DFT results

Within r2SCAN ΔSCF, an In atom (neighbours O at 2.13, 2.14, 2.15, 2.27 and 2.28 Å; H at 1.90 Å; nearest metal Ga at 3.12 Å; 1.9 Å from the defect) at interstitial H (charge -1; as H on metal; nearest metals In at 1.9 Å, Zn at 1.9 Å, Zn at 2.5 Å, In at 3.2 Å and In at 3.3 Å) in a-InGaZnO4 model prepared by cooling at 3 K/ps (remark: not checked against measurements; a learned potential made the glass; usually not the lowest form at this charge; includes a lasting rearrangement of the glass; without the cell's charged background, about 0.2 eV higher per unit of positive charge) is found to have an In 3d XPS binding energy shift vs. the mean over In atoms in the defect-free film of -0.35 eV.